Simulation summary

Compound, Space group, Case, expt., Functional, Remark, Conduction-band effective mass [m0]
AlCuTe4Zn2, "Ama2, #40", -, -, r2SCAN, -, 0.17
As4S3Se2, "C2/c, #15", -, -, MGGAC, -, 0.57
ordered Ba0.5Sr0.5Cl2, "P4/mmm, #123", +2.4% (110) biaxial strain, -, PBEsol+D3, -, 0.51
thortveitite (scandium disilicate), "C2/m, #12", at a pressure of 10 GPa, -, HSE06, -, 1.69
orthorhombic perovskite potassium niobium oxide, -, strained +1.5% in shear between [001] and [100], -, WC, "doubtful: the cells may differ in a second way, such as a distortion that only some of them made, so their differences needn't come from the stated change", 0.56
bismuth diselenide, "C2/m, #12", -2.4% strain applied along the [010] axis, -, rev-vdW-DF2, -, 0.20
Cu2AlGaSe4, I-4, -, -, PBEsol, -, 0.07
CdAuF5, P-1, -2.25% biaxial strain in the (001) plane, -, PBEsol, -, 3.71
ordered AgAl0.5In0.5S0.5Te1.5, "P1, #1", -, -, r2SCAN, -, 0.13
O3PbZn2, "Immm, #71", -, -, HSE06, -, 0.81
BN, P-6m2, -, -, rev-vdW-DF2, "doubtful: the k-points may have missed a band edge, or a crossing of bands", 0.85
CI3F3Ge, C2/m, -, -, rVV10, -, 1.03
Cl4H2Sn2, "P21/c, #14", at a pressure of 0.5 GPa, -, LDA, doubtful, 1.40
NaPoRb, "P4/nmm, #129", -, -, mBEEF, -, 0.21
HfLa2O6Sr, "R-3, #148", -, -, r2SCAN, -, 0.60
C2H4N4, "P21/c, #14", at a pressure of 1.5 GPa, -, rVV10, -, 1.29
ordered Mo0.75W0.25O3, "Cm, #8", +1% (001) biaxial strain, -, LDA, doubtful, 0.99
LiLuPtGe, F-43m, -, -, HSE06, -, 0.85
C2H2N6O4, P21/c, at 6 GPa, -, EV93, doubtful, 4.99
Be5Cd3Te8, "R3m, #160", -, -, BEEF-vdW, -, 0.19
O3Sr, "P-421m, #113", -, -, r2SCAN, -, 1.12
Ag2CdS3SiTe, "Cm, #8", +0.8% (001) biaxial strain, -, HSE06, -, 0.19
As7BiS12, "Pm, #6", -, -, N12, -, 0.39
Cl2H4MnO2, "C2/m, #12", +3% strain applied along the [001] axis, -, r2SCAN, not the ground state; doubtful, 2.16
Ge3SeTe2, Pmmn, -, -, r2SCAN, doubtful, 0.12
BaZnGe2O6, R-3, on the lattice of SrZnGe2O6, -, PBEsol, -, 0.37
carbon dioxide, "P42/mnm, #136", at a pressure of 0.5 GPa, -, HSE06+D3, -, 0.71
body-centered cubic argon, -, -, "Ar (solid, Fm-3m): electron mass 0.5 m_e (from Wannier series of Xe impurity, impurity exciton spectra)", HSE06+D3, -, 0.61
ordered BeSiP1.5As0.5, "P1, #1", ordered P1 structure with 58% unlike-atom pairs, -, PBEsol, -, 0.29
C18H16Cl2N4O2Te2, "P-1, #2", -, -, r2SCAN+D3(BJ), -, 1.74
AlCr2O6Y, "R3, #146", -, -, r2SCAN+rVV10, doubtful, 1.83
4H-zinc sulphide, "P63mc, #186", -, ZnS (phase not stated): electron mass 0.28 m_e (at Γ), vdW-DF2, -, 0.14